compound; system; functional; remark; result
a-SiO2 (4.1 OH/nm²); "reaction O-H* + MoCl5 → O-MoCl4* + HCl at a full inhibitor layer of (dimethylamino)dimethyl(octyl)silane (bound by SiMe2(nOct)(NMe2) + H* → SiC10H23* + C2H7N; 2.8 per nm²), cell footprint 1.45 nm², gas pressure set to 10 Pa"; transition-state theory on r2SCAN+rVV10; "not checked against measurements; a higher saddle may lie on the way; an unconfirmed saddle; one patch of a glass that a learned potential made; the separated products may be too high; the slab has a lower form; with estimated vibrations"; "log10 of the net rate per site in s⁻¹, ignoring competing reactions (250 °C) -24.9; log10 of the net rate per site in s⁻¹, ignoring competing reactions (400 °C) -19.5; log10 of the net rate per site in s⁻¹, ignoring competing reactions (550 °C) -16.0"
a-HfO2 (6.7 OH/nm²); "reaction O-H* + InMe3 → O-InMe2* + CH4 (InMe3 = trimethylindium) at a full inhibitor layer of aniline (bound by aniline + OH* → C6H6N* + H2O; 4.2 per nm²), less one molecule per cell,, cell footprint 1.19 nm², gas pressure set to 10 Pa"; transition-state theory on rev-vdW-DF2//r2SCAN+rVV10; "not checked against measurements; one patch of a glass that a learned potential made; with estimated vibrations"; "log10 of the net rate per site in s⁻¹, ignoring competing reactions (150 °C) -1.3; log10 of the net rate per site in s⁻¹, ignoring competing reactions (250 °C) -1.6; log10 of the net rate per site in s⁻¹, ignoring competing reactions (350 °C) -1.7"